DFT results

Task: estimate the r²SCAN result for Cu (fcc) sigma-7 (321)[$\bar{1}$11] symmetric tilt grain boundary with Zn solute (substituting for Cu 0.5 Å from the boundary plane, one solute atom per 0.96 nm²) (remark: this method missed its lab check).
Answer: impurity segregation energy with respect to the substitutional position in bulk Cu (negative = attractive) -0.10 eV